formula  space group  case  functional  remark  result
AgY<sub>2</sub>Mg  -  (110) thin film, roughly 10 Å in thickness, outermost Ag sites occupied by Au  DFT-HSE06  -  DOS within ~0.2 eV of E<sub>F</sub> 0.776 states/eV per atom
NiAsO<sub>4</sub>  #109  -  DFT-HSE06  -  highest spin moment of any atom 1.112 μB
TaNbWVS8  Pmm2  -  r2SCAN+D3(BJ)  -  ΔH<sub>f</sub> -1.17 eV atom⁻¹
Cd<sub>5</sub>Mg<sub>2</sub>STe<sub>6</sub>  #8  -  DFT-HSE06  -  calculated largest eigenvalue gap in the neighborhood of the Fermi level 1.744 eV; calculated E<sub>LUMO</sub> − E<sub>HOMO</sub> 1.744 eV
Mo4SSe2Te5  Cm  -  TASK  -  calculated largest eigenvalue gap in the neighborhood of the Fermi level 0.962 eV; calculated E<sub>LUMO</sub> − E<sub>HOMO</sub> 0.962 eV
In<sub>4</sub>Se<sub>3</sub>S  #6  In<sub>i</sub><sup>0</sup>, 32-atom cell, chemical potentials of the pure elements  HSE06+D3(BJ)  doubtful: it includes the strain energy of another functional's geometry  ΔE<sub>f</sub> 1.90 eV
TiHf<sub>3</sub>S<sub>4</sub>Se<sub>4</sub>  #6  -  SevenNet-0+D3(BJ) (machine-learned potential)  -  shear modulus (VRH average) 22.79 GPa; VRH-averaged elastic modulus E 57.10 GPa; ν<sub>VRH</sub> 0.253
Ga<sub>2</sub>In<sub>2</sub>V  #69  -  DFT-r2SCAN  -  magnetic moment 0.19 μB per atom
SnZnAsSb  #24  -  vdW-DF2  -  ΔH<sub>f</sub> -0.13 eV atom⁻¹
Al<sub>4</sub>GaInAs<sub>6</sub>  #156  Vac<sub>Al</sub><sup>0</sup> (site 4 of 4), 48-atom cell, chemical potentials of the pure elements  DFT-r2SCAN  doubtful  ΔE<sub>f</sub> 4.03 eV
Ni<sub>2</sub>VTe<sub>3</sub>  #11  Va<sub>Ni</sub><sup>0</sup> (8-fold site), 24-atom cell, chemical potentials of the pure elements  rVV10  -  ΔE<sub>f</sub> 0.62 eV
AlGa<sub>2</sub>Ru<sub>3</sub>(010) surface  #65  thickness t = 19.0 Å  DFT (LDA)  doubtful: it includes the strain energy of another functional's geometry  γ<sub>surf</sub> 2.20 J/m²